Simulation summary

Rh2CoCu2Al5 (Amm2) by DFT (r2SCAN) (remark: doubtful; without LO-TO splitting) → highest-frequency Γ mode without LO–TO splitting 359 cm^-1
elemental silver(311) surface (Fm-3m), 9.8 Å thin film by DFT (PBEsol) → average DOS within approximately ±0.2 eV of the Fermi level 0.281 states/eV per atom
Cd5MgSe4Te2 (P3m1), P on the Se site (site 3 of 4), 1 out of 12 by hybrid DFT (HSE06) (remark: doubtful: it includes the strain energy of another functional's geometry) → substitution energy E_sub 2.54 eV
Pt3Ni (P-6m2), neutral Ni vacancy, 36-atom cell by DFT (PBEsol) → average DOS within approximately ±0.4 eV of the Fermi level 1.506 states/eV per atom, spin polarization near the Fermi level -33.00 %, net spin magnetic moment per cell 12.82 μB, maximum local spin moment 0.897 μB
Pb4AsI5(010) surface (C2/m), 8.9 Å thin film by DFT (r2SCAN) → γ_surf 0.20 J/m²
NbBiBa2O6 (C2/c), Zr on the Bi site, 1 out of 4 by AM05 (remark: doubtful: the moment doesn't fit the electron count, so bands are partly filled on this k-mesh) → net spin magnetic moment per cell 0.778 μB, maximum local spin moment 0.378 μB
PdCs2S2(010) surface (Cmc2_1), 12.5 Å thin film by DFT (PBEsol) → IP 2.75 eV
Cs2FeF4 (I4/mmm) by hybrid DFT (HSE06) → magnetization M 0.57 μB/atom
Sc2GeSe4 (R3m), neutral Ge on the Se site (site 2 of 4), 28-atom supercell, elemental reference states by optB88-vdW (remark: doubtful: it includes the strain energy of another functional's geometry) → E_form 3.82 eV
YCuOSe (P4/nmm), (100) surface, 5.8 Å film by DFT (PBEsol) → calculated smallest direct gap 0.518 eV; vs measured: bulk YCuOSe (tetragonal, P4/nmm): optical gap 2.58 eV (powder, direct, diffuse reflection)
Cd2Li2RbCsTe4 (C222) by DFT (r2SCAN) → B0 20 GPa
Ga2PSb (C2/m), (010) surface, 7.3 Å film by DFT-LDA (remark: doubtful: it includes the strain energy of another functional's geometry) → γ_surf 0.73 J/m²